{"formula": "Sr2Ag", "sg": "Pnnm", "case": "at 2 GPa", "xc": "OFR2", "electronic DOS in a window of about ±0.2 eV centered on the Fermi energy [states/eV per atom]": 0.727}